Computed values

r²SCAN gives SrEu(CO3)2 (R-3, No. 148) (remark: the magnetic order is undecided) a net magnetic moment of 0.70 μB per atom.
r²SCAN gives VIBr (Pca21, No. 29) a net magnetic moment of 1.00 μB per atom.
rev-vdW-DF2 gives ordered PdI1.5Cl0.5 (Pc, No. 7) a net magnetic moment of 0.00 μB per atom.
r²SCAN+rVV10 gives TlC3F (R-3m) a net magnetic moment of 0.00 μB per atom.
r²SCAN gives EuRuRhP2 (I-4m2, No. 119) a net magnetic moment of 1.41 μB per atom.
r²SCAN gives Cs2PdF4 (C2/m, No. 12) a net magnetic moment of 0.00 μB per atom.
r²SCAN+rVV10 predicts that LuBiO2Cl2 (Pmma) has a net magnetic moment of 0.00 μB per atom.
r²SCAN+U predicts that Mn(AsF6)F2 (C2/m, No. 12) has a net magnetic moment of 0.00 μB per atom.
r²SCAN predicts that SmMg4Tl5 (P4/m, No. 83) (remark: 4f moments left out) has a net magnetic moment of 0.00 μB per atom.
GGA-PBE gives Cr3B (I-4) a net magnetic moment of 0.00 μB per atom.
r²SCAN gives VMnP (P-62m) a net magnetic moment of 0.24 μB per atom.
r²SCAN+rVV10 gives Sc5U3S8 (R-3m, No. 166) a net magnetic moment of 0.52 μB per atom.
GGA-PBE gives RbGd2F7 (P-421m, No. 113) a net magnetic moment of 0.00 μB per atom.
GGA-PBE predicts that MgAg2Sn (Fm-3m, No. 225) has a net magnetic moment of 0.00 μB per atom.
r²SCAN+D4 predicts that (C6O2Cl4)(Cl2) (P-1, No. 2) has a net magnetic moment of 0.00 μB per atom.
r²SCAN gives RhPt3Zn4 (P4/mmm, No. 123) a net magnetic moment of 0.00 μB per atom.